Crystal	Space group	Case	Functional	Remark	Result
cubic Al₈SbAs₇	F-43m	substitutional iodine on the antimony site, alloy with an ordered atomic arrangement	r2SCAN with HSE06 band edges	such peaks were too low in GaN	peak emission energy E_em for hole capture at charge 0 (if radiative) 1.04 eV
monoclinic ScAl₇N₈	Cm	substitutional gadolinium on the scandium site, alloy with an ordered atomic arrangement	r2SCAN with HSE06 band edges + a polaron self-interaction correction	such peaks were too low in GaN	luminescence band maximum for radiative capture of an electron by the defect with charge +1 3.75 eV
GaAlSb2	P-4m2	Ti on Ga's site, an ordered alloy	r2SCAN+rVV10 with HSE06 band edges	such peaks were too low in GaN; this method missed its lab check on levels	luminescence band maximum for radiative capture of an electron by the defect with charge +1 0.74 eV
Si2CN4	Aea2	interstitial Ti	r2SCAN with HSE06 band edges	a lower state may be missing; such peaks were too low in GaN	luminescence band maximum for radiative capture of an electron by the defect with charge +1 1.37 eV